First-principles data

With r²SCAN, we obtain for CaIrInSn (Cmc21, #36) a bandwidth of hyperbolic dispersion of 0.00 eV and an average interband ε₂ between 800 and 2500 nm of 26.
With r2SCAN+rVV10, we obtain for C11H11Cl2N3O3 (P-1) a hull distance of 257 meV per atom, a cohesive energy of 4.84 eV per atom and a calculated density of 1.66 g/cm3.
With r²SCAN, we obtain for Co2Rh4Ir3 (C2/m, #12) a formation enthalpy of 0.02 eV per atom.
Calculations on C6H8O4Zn (P2/c, #13) with r2SCAN + SOC yield a spin splitting of the valence band of 0.00 meV, a k-linear spin-splitting coefficient of the valence band of 0.00 eV Å, a conduction-band spin splitting of 0.00 meV and a spin-splitting coefficient α_CB of 0.00 eV Å.
With r2SCAN+U, we obtain for K2BaPuF8 (I-4m2, #119) a number of 5f electrons per plutonium atom in filled states of 4.6, a centre of gravity of the occupied Pu 5f states with respect to the top of the valence band of -1.05 eV, a number of 2p electrons per fluorine atom in filled states of 5.6 and a centre of gravity of the occupied F 2p states with respect to the top of the valence band of -2.31 eV.
With r2SCAN+U, we obtain for TiW(PO4)3 (R3c, #161) a nearest-neighbour bond length d(P–O) of 1.51 Å, a nearest-neighbour bond length d(Ti–O) of 1.92 Å and a nearest-neighbour bond length d(W–O) of 1.94 Å.
Calculations on Zn(OH)F (Pnma, #62) with r²SCAN yield a m_e* of 0.41 mₑ.
Calculations on Ni2FeGeO6 (P1, #1) with r2SCAN+U yield an average Bader charge of Ni of 1.40 e, an average Bader charge of Fe of 1.94 e, an average Bader charge of Ge of 2.52 e and an average Bader charge of O of -1.21 e.